Calculated properties

1. a-InGaZnO (In:Ga:Zn = 1:3:6), Zn atom (bonded to 5 O; to 4 O without the defect; 3.43 Å from the defect) at an O vacancy with one H 4.0 Å away (charge -1; as H on metal; the missing O was bonded to 2 Ga and 2 Zn; the metals nearest to the vacant site are Ga at 1.3 Å, Zn at 1.8 Å, Zn at 2.0 Å, Zn at 3.1 Å and Ga at 3.6 Å): r2SCAN (remark: such values missed their lab check; a learned potential made the glass; metals trap two of the electrons, and in HSE06 such forms are almost never as stable as charge +1; includes a lasting rearrangement of the glass) C_Q (e²qQ/h) of ⁶⁷Zn 17.6 MHz, EFG asymmetry parameter η 0.31
2. amorphous In-Zn oxide (In:Zn = 1:5), Zn atom (bonded to 4 O at 1.92 to 2.02 Å) (the higher in coupling of 2 such), defect-free, quenched sample 5: LAK on r²SCAN geometries (remark: such values missed their lab check; a learned potential made the glass) C_Q (e²qQ/h) of ⁶⁷Zn -14.9 MHz
3. a-InGaZnO (In:Ga:Zn = 5:1:6), Zn atom (bonded to 4 O; 3.30 Å from the defect) at interstitial H (charge -1; as H on metal; nearest metals Zn at 1.6 Å, In at 2.6 Å, Zn at 2.7 Å, Ga at 3.1 Å and Zn at 3.1 Å): LAK on r²SCAN geometries (remark: such values missed their lab check; a learned potential made the glass; usually not the lowest form at this charge; includes a lasting rearrangement of the glass) C_Q (e²qQ/h) of ⁶⁷Zn 20.9 MHz
4. amorphous Ga-Zn oxide (Ga:Zn = 1:2), Zn atom (bonded to 5 O; to 4 O without the defect; 3.40 Å from the defect) at interstitial H (charge -1; as a hydroxyl; nearest metals Ga at 2.4 Å, Ga at 2.5 Å, Zn at 2.8 Å, Ga at 2.8 Å and Zn at 3.3 Å): LAK on r²SCAN geometries (remark: such values missed their lab check; a learned potential made the glass; it may ionize in a larger cell; metals trap two of the electrons, and in HSE06 such forms are almost never as stable as charge +1; includes a lasting rearrangement of the glass) C_Q (e²qQ/h) of ⁶⁷Zn -21.1 MHz
5. amorphous In-Zn mixed oxide with a molar In-to-Zn ratio of 1:2, Zn atom (bonded to 5 O at 2.02 to 2.19 Å), sample 6, generated by quenching, no defect introduced: r²SCAN with semicore states (remark: such values missed their lab check; a learned potential made the glass) C_Q (e²qQ/h) of ⁶⁷Zn 20.8 MHz
6. amorphous Ga-Zn mixed oxide with a molar Ga-to-Zn ratio of 2:1, Zn atom (bonded to 4 O at 1.87 to 2.10 Å), sample 7, generated by quenching, no defect introduced: r²SCAN with semicore states (remark: such values missed their lab check; a learned potential made the glass) C_Q (e²qQ/h) of ⁶⁷Zn -25.1 MHz
7. amorphous Ga-Zn oxide (Ga:Zn = 1:5), Zn atom (bonded to 4 O; 3.49 Å from the defect) at interstitial H (charge -1; as H on metal; nearest metals Zn at 1.6 Å, Zn at 1.7 Å, Zn at 3.1 Å, Zn at 3.5 Å and Ga at 3.5 Å): r2SCAN (remark: such values missed their lab check; a learned potential made the glass; usually not the lowest form at this charge; includes a lasting rearrangement of the glass; the sign means little, as η is near 1) C_Q (e²qQ/h) of ⁶⁷Zn 8.4 MHz, EFG asymmetry parameter η 0.98
8. amorphous In-Zn mixed oxide with a molar In-to-Zn ratio of 1:1, Zn atom (bonded to 4 O; 3.99 Å from the defect) at an O vacancy (charge +2; the missing O was bonded to 4 In; nearest metals In at 2.6 Å, In at 2.7 Å, In at 2.7 Å, In at 2.8 Å and Zn at 3.4 Å): r2SCAN (remark: such values missed their lab check; a learned potential made the glass; includes a lasting rearrangement of the glass; the sign means little, as η is near 1) C_Q (e²qQ/h) of ⁶⁷Zn 19.1 MHz, EFG asymmetry parameter η 0.92